| Formula | Case | Method | Remark | kB T² d ln k/dT for the reaction from the adsorbed state at 250 °C [eV] | log10(k/s⁻¹) from the adsorbed state at 250 °C | Decadic logarithm of the reverse reaction rate constant, k in s⁻¹, at 250 °C | EA (Arrhenius) for volatile product desorption at 250 °C [eV] | log10 of the desorption rate constant of the gaseous product in s⁻¹ at 250 °C | log10 of the reaction probability per surface collision at 250 °C |
|---|---|---|---|---|---|---|---|---|---|
| amorphous SiO2 with 4.1×10¹⁴ OH/cm² | reaction O-H* + Ru(EtCp)2 → O-Ru(EtCp)* + EtCpH (Ru(EtCp)2 = bis(ethylcyclopentadienyl)ruthenium) at a full inhibitor layer of dichlorodimethylsilane (bound by SiMe2Cl2 + H* → SiC2H6Cl* + HCl; 2.8 per nm²), supercell area 1.45 nm², p_gas = 10 Pa | transition-state theory on optB88-vdW//r2SCAN+rVV10 | not checked against measurements; one patch of a glass that a learned potential made; the slab has a lower form; with estimated vibrations | 2.14 | -9.6 | 9.1 | 0.83 | 9.8 | -20.9 |